According to one-shot HSE06 on r2SCAN+rVV10 orbitals and geometries, a freestanding (001) film of orthorhombic TiO₂ (brookite, space group Pbca) with a thickness of 6 cation layers (indexed with a = 9.2 Å, b = 5.4 Å, c = 5.1 Å, 1 × (3 O → 2 N) per face per 50 Å² cell) (remark: not checked against measurements; these methods wrongly put other TiO2 phases below rutile) has an energy with respect to rutile-structured (P42/mnm) bulk and isolated gas-phase NH₃ and H₂O at 0 K of 549.5 meV per cation and a bulk energy difference ΔE (parent crystal minus P42/mnm rutile) of -42.7 meV per cation.